Computed values

Compound	Case	Theory	Remark	Result
Al(N(CH3)2)2(Me-amd) adsorbed on Al/Ni-terminated NiAl(110)	Me-amd: N,N'-dimethylacetamidinate	detailed balance with unit sticking on r2SCAN+rVV10//rev-vdW-DF2	the same calculation in rev-vdW-DF2 missed its lab check on binding energies	log10 of the desorption rate constant in s⁻¹ (200 °C) -2.4; log10 of the desorption rate constant in s⁻¹ (300 °C) 2.1; log10 of the desorption rate constant in s⁻¹ (400 °C) 5.2
Si dangling bond (backed by two Ge and one O) with P in place of the Si near the interface of HfO2/SiO2 on Si0.75Ge0.25(001) strained to Si	0.4-Å depth in Si₀.₇₅Ge₀.₂₅ relative to interface 4, where the lower (001) face of Si₀.₇₅Ge₀.₂₅ meets SiO₂	DFT-r2SCAN	one site in one model; shallow levels aren't counted	stable charge across the gap of Si0.75Ge0.25 0.00 e
gas-phase reaction e + CHFI₂ → CHFI + I⁺ + 2e	-	CCSD(T)//ωB97X-D3(BJ)	-	thermochemical threshold energy at 0 K 12.31 eV
gaseous Rh(NMe2)3	name: tris(dimethylamido)rhodium	ωB97M-V//ωB97X-D3(BJ)	not checked against measurements	vertical ionization energy 6.88 eV; adiabatic electron affinity 0.73 eV
gas-phase dissociation Ta(OEt)3⁺ → Ta(OEt)2⁺ + OEt	-	ωB97M-V//ωB97X-D3(BJ)	not checked against measurements; a ground state's spin is unsure; spin-contaminated; a structure keeps a stray imaginary mode	dissociation energy at 0 K 5.61 eV
F adsorbed on clean Al(111), coverage 7.3 nm⁻²	0.83 nm² surface cell	r2SCAN+rVV10	a rebuilt layer, which a real surface needn't reach	number of broken back bonds in the cell 16
a-Mo₄₈Si₁₂C₄₀	melt-and-quench structure, atoms held fixed	LDA + Kubo-Greenwood on PBEsol geometries	the same calculation in r2SCAN missed its lab check on glasses; some light atoms bonded to each other; a learned potential made the glass	residual resistivity 182 μΩ cm
unsupported 6-cation-layer Hf₀.₅Zr₀.₅O₂ (101) slab cleaved from the tetragonal P42/nmc phase	Miller indices referred to a 3.6 × 3.6 × 5.2 Å cell, alternating Hf and Zr planes, 2 H₂O adsorbed per 45 Å² cell on each surface	one-shot HSE06 on r2SCAN+rVV10 orbitals and geometries	not checked against measurements	energy relative to the bulk monoclinic (P21/c) phase and free H2O at 0 K 190.1 meV per cation; energy of the crystal that it was cut from relative to the bulk monoclinic (P21/c) phase 125.9 meV per cation